crystal; symmetry; theory; calculated band gap [eV]
PtPd3Mn; Cmcm; DFT (r2SCAN); 0.00